Computed values

hydroxylated monoclinic ZrO₂ (-111) facet with 4.5 μ-OH groups per nm², C atom (bonded to O and Mo; one of 6 alike) of intact adsorbed Mo(CO)6, coverage 0.75 per nm² | PBEsol ΔSCF on r2SCAN+rVV10 geometries (remark: its lab check passed, but had no case like this; less sure, as electrons probably drifted into a level that the hole pulls down) | C 1s core-electron binding energy (CEBE) from the adsorbate-free substrate's vacuum level on a scale anchored to one measured line: 292.73 eV